DFT results

Crystal  Space group  System  Theory  Remark  Work function [eV]
AgGaSc  P-62m  (10-10) face, 19.2 Å thick layer  r2SCAN+D3(BJ)  -  3.92
Mo2N4NbTi  P-6m2  (11-20) face, 4.3 Å thick layer  DFT (r2SCAN)  -  3.74
AlCuGa  P4/nmm  (100) face, 10.2 Å thick layer  BEEF-vdW  doubtful  4.63
Fe5Ni3PdPt  Amm2  (010) face, 3.6 Å thick layer  DFT (PBEsol)  -  4.77
La2Sb  I4/mmm  (100) surface, 9.1 Å film  DFT (r2SCAN)  -  2.79
Mo3Nb2W4  P-3m1  (0001) face, 8.2 Å thick layer  hybrid DFT (HSE06)  -  4.14
AuNb2  P4/nmm  (100) face, 6.7 Å thick layer  hybrid DFT (HSE06)  -  3.71
PdCu3  -  (100) film, about 7 Å thick, with Li for the outermost Cu  hybrid DFT (HSE06)  -  3.47
ScNbRuRh  F-43m  (110) surface, 11.2 Å film  hybrid DFT (HSE06)  -  4.31
Nb6NiCu  I4/mmm  (100) surface, 4.6 Å film  DFT (PBEsol)  -  4.46
Rh5Ge3  Pbam  (100) surface, 13.5 Å film  DFT (PBEsol)  -  4.58
AuAg2In  I-4m2  (100) surface, 6.3 Å film  hybrid DFT (HSE06)  -  4.23